Simulation summary

Calculations on hydrogen at an interstitial site near the junction of monoclinic-phase HfO₂(001) and amorphous SiO₂ (1.6 Å into the amorphous SiO2 from interface 1, bonded to 1 O at charge +1, bonded to 1 Si at charge -1) with HSE06 hybrid DFT (remark: one site in one model; a metastable level; includes a wider rearrangement of the stack; the H stays a proton, with its electrons on the stack's own atoms; this method missed its lab check; includes rebonding) yield a vertical level above valence band of monoclinic HfO2 (charge 0 to +1) of 1.19 eV, a relaxation energy after the vertical transition (charge 0 to +1) of 4.29 eV and a mass-weighted displacement ΔQ between the charge states (+1/0) of 8.1 amu^½ Å.